First-principles data

| Crystal | Symmetry | System | Method | Remark | Result |
|---|---|---|---|---|---|
| diamond cubic Si | Fd-3m | Te on Si's site | r²SCAN with HSE06 band edges | a further charge may be stable | most positive stable charge state 2 e; q_min (lowest stable charge state) 0.00 e |
| hydrogenated amorphous silicon carbonitride (SiCN:H) with 39% H (modelled as Si36N22C28H54) | - | reaction Si-CH3 + NH3 → Si-NH2 + CH4 of one molecule with one Si-CH3 bond, at one 1.87 Å bond picked as typical, with the attacked Si bonded to 2 N and 2 C, and the leaving C to 3 H and 1 Si at angles of 107°, 111° and 115° to the bond | rev-vdW-DF2 on r²SCAN+rVV10 geometries | barely checked against measurements; the glass is a bond-switching model; probably about 0.2 eV too low, to judge by coupled cluster on molecules | reaction barrier measured from the free molecule and the empty glass 2.24 eV |